r2SCAN gives the point defect Ag_Al in cubic ordered Ga0.875Al0.125As (space group F-43m, cubic) (ordered phase of the alloy) a Bader charge of the Ag atom (defect charge -2) of 0.04 e.
r2SCAN gives interstitial Ag in Si2ON2 (space group Cmc21) (remark: this charge state isn't settled) a Bader charge of the Ag atom (defect charge -3) of -0.29 e.
r2SCAN predicts that Ag on Si's site in alpha-quartz SiO2 (space group P3221) has a Bader charge of the Ag atom (defect charge +3) of 1.26 e.
r2SCAN predicts that the point defect Ag_Ga in monoclinic ordered Ga0.125Al0.875N (space group Cm, monoclinic) (ordered phase of the alloy) has a Bader charge of the Ag atom (defect charge -2) of 0.32 e.
r²SCAN+rVV10 predicts that a top Ag atom (originally bonded to 4 Cl) carrying 1 HCOO (the surface has 1 Cl fewer) on (100) facet of AgCl (1.81 nm² slab cell) (remark: the whole slab distorted, so it may not be the real surface) has a Bader charge of the Ag atom of 0.58 e, a total Bader charge of the ligands of -0.68 e, an outward displacement of the Ag atom of -0.01 Å, a length of the Ag atom's shortest bond to the surface of 2.51 Å and a number of the Ag atom's remaining bonds to the surface of 3.